First-principles data

optB88-vdW predicts that orthorhombic WTi2O6 (space group C222) has a N(E) within ~0.4 eV of EF of 0.494 states/eV per atom, a spin polarisation near the Fermi level of 5.35 % and a maximum site-projected spin moment of 0.528 μB.